DFT results

At the HSE06 level, PtRhIn2 (space group P4/mmm) (remark: doubtful) shows an average Fermi velocity of 8.954 10⁵ m/s.
At the r2SCAN level, InAgSeTe (space group R-3m) shows an E_form of -0.34 eV atom⁻¹.
At the r2SCAN level, ordered Mg0.2Zn0.8Se0.6Te0.4 (space group Cm, #8) (-1% biaxial strain in the (001) plane) shows a min. optical phonon freq. at Γ (imag. as negative) of 48.99 cm^-1, a direction-averaged optical dielectric constant of 6.464 and a static refractive index n(0) averaged over directions of 2.542.
According to optB88-vdW, AuIn2Cu2Sb (space group R-3m, #166) (remark: doubtful: it includes the strain energy of another functional's geometry) has an E_form of 0.02 eV atom⁻¹.
According to r2SCAN, ZnAl2SnN4 (space group I-4) has a cell length a of 4.572 Å, a c-axis lattice parameter of 9.040 Å, a mass density of 5.168 g/cm³ and an average nearest-neighbour interatomic distance of 1.932 Å.
According to r2SCAN, CsSe (space group P-6m2, #187) has a min. optical phonon freq. at Γ (imag. as negative) of 49.33 cm^-1.
At the EAM (force field) level, TiTa2W3 (space group Cmm2, #35) shows an arithmetic mean of the Voigt and Reuss shear moduli of 90.79 GPa, a Hill-averaged Young's modulus of 238.8 GPa, a VRH Poisson's ratio of 0.315, a polycrystalline P-wave velocity of 4.610 km s⁻¹, a polycrystalline transverse sound velocity of 2.395 km s⁻¹ and an elastic-constant Debye temperature TD of 311.5 K.
At the PBEsol level, BaMoN2 (space group P4/nmm, #129) shows an electronic DOS in a window of about ±0.2 eV centered on the Fermi energy of 0.815 states/eV per atom.